At the HSE06 hybrid DFT level, thallium scandium protactinium sulfide (Tl3Sc2PaS6) (C2/m, #12) shows a calculated band gap of 0.00 eV.

According to r2SCAN meta-GGA, Pt3In7 (Im-3m) has a stiffness matrix element C11 of 180 GPa, a stiffness matrix element C12 of 65.2 GPa and a stiffness matrix element C44 of 43.2 GPa.

At the r2SCAN meta-GGA level, intermetallic Ca2Mg2Zn (Cmc21, #36) shows a CIE 1976 lightness of 88, a redness (a*) of 1, a color parameter b* of 3 and a metric chroma C*ab of 3.

At the r2SCAN meta-GGA level, intermetallic BaYPd2In4 (Amm2, #38) shows a V/N of 24.1 Å³ per atom.

According to r2SCAN meta-GGA, intermetallic Sr3Mg2Al9 (Immm, #71) has an interband ε2 at 0.5 eV of 51, an interband ε2 at 0.75 eV of 31, an interband ε2 at 1 eV of 29, an interband ε2 at 1.25 eV of 28, an interband ε2 at 1.5 eV of 28 and an interband ε2 at 2 eV of 29.

At the r2SCAN+rVV10 level, tantalum tungsten sulfide (TaWS4) (Cmm2, #35) shows an average Bader volume of Ta of 12.0 Å^3, an average Bader volume of W of 13.3 Å^3 and an average Bader volume of S of 22.1 Å^3.

According to r2SCAN+rVV10, ytterbium tin iodide (YbSnI4) (P2/m, #10) has an ytterbium 5d occupation number per atom of 1.5, an ytterbium 4f occupation number per atom of 13.9, an occupied Yb 4f band centre relative to the VBM of -0.07 eV, a tin 5s occupation number per atom of 2.0, an occupied Sn 5s band centre relative to the VBM of -7.31 eV and a tin 5p occupation number per atom of 1.7.

According to r2SCAN meta-GGA, intermetallic SrRh2 (Fd-3m, #227) has a rhodium 4d occupation number per atom of 8.5 and a DOS-weighted average of E − EF over occupied Rh 4d states of -1.99 eV.

According to r2SCAN meta-GGA, LaCuOSe (P4/nmm) has an oxygen 2p occupation number per atom of 4.7, an occupied O 2p band centre relative to the VBM of -3.66 eV, a selenium 4p occupation number per atom of 4.8 and an occupied Se 4p band centre relative to the VBM of -3.61 eV.

According to r2SCAN with spin–orbit coupling, Fe6RhPt5 (Immm) has a MAE density of 9.14 MJ/m³, a magnetocrystalline anisotropy energy of 1.6 meV per magnetic atom, an anisotropy field Ba of 15 T, a hardness parameter κ of 2.20, a BH_max limit of 473 kJ/m³ and a spin magnetisation of 1.54 T.

According to r2SCAN meta-GGA, YMgNi4Sn2 (R-3m) has an interband ε2 at 0.5 eV of 52, an interband ε2 at 0.75 eV of 24, an interband ε2 at 1 eV of 21, an interband ε2 at 1.25 eV of 17, an interband ε2 at 1.5 eV of 15 and an interband ε2 at 2 eV of 12.

At the r2SCAN meta-GGA level, intermetallic Ba6RuAu (R-3, #148) shows a bulk elastic modulus of 13 GPa.